{"compound": "wurtzite-type AlN with lithium substituted on 2.08% and hafnium on 4.17% of the cation sites", "system": "stress-free, one quasi-random Al45Hf2LiN48 cell", "method": "LDA", "remark": "the same calculation in r2SCAN+rVV10 missed its lab check", "optical permittivity perpendicular to c": 4.62, "optical permittivity along c": 4.88}
{"compound": "wurtzite AlN with Zn on 8.33% of the cation sites and Sn on 8.33% of the cation sites", "system": "stress-free, one quasi-random Al40Zn4Sn4N48 cell", "method": "PBEsol", "remark": "the same calculation in r2SCAN+rVV10 missed its lab check", "optical permittivity perpendicular to c": 4.98, "optical permittivity along c": 5.31}
{"compound": "wurtzite AlN containing 25 at.% indium relative to total cations", "system": "stress-free, one quasi-random Al36In12N48 cell", "method": "HSE06", "remark": "the same calculation in r2SCAN+rVV10 missed its lab check", "optical permittivity perpendicular to c": 4.64, "optical permittivity along c": 4.82}